Simulation summary

When the reaction cyclo[C(C)CCC(CC)CHCH]* → cyclo[C(C)CCC(C)CHCH]* + C* on Ru(10-15) is calculated with rev-vdW-DF2 (remark: this method missed its lab check), the activation barrier from the adsorbed reactant is 1.59 eV.
We ran rev-vdW-DF2 on the elementary step SiHCl$_{2}$* + * → SiCl$_{2}$* + H* on Mo(321) (remark: this method missed its lab check; a reactant or product has no intact minimum; further bonds break past the saddle) and found that its activation barrier from the adsorbed reactant is 0.11 eV.